First-principles data

* amorphous InGaZnO4 (cooled at 270 K/ps), Ga atom (bonded to 4 O at 1.84 to 1.92 Å), defect-free, quenched sample 8: LAK on r2SCAN geometries (remark: such values missed their lab check; a learned potential made the glass; the sign means little, as η is near 1) NQCC C_Q for Ga-71 -10.5 MHz
* glassy Ga2O3, Ga atom (bonded to 6 O at 1.91 to 2.30 Å), defect-free quenched configuration #3: DFT (r2SCAN) (remark: such values missed their lab check; a learned potential made the glass) NQCC C_Q for Ga-71 20.6 MHz, electric field gradient asymmetry parameter 0.78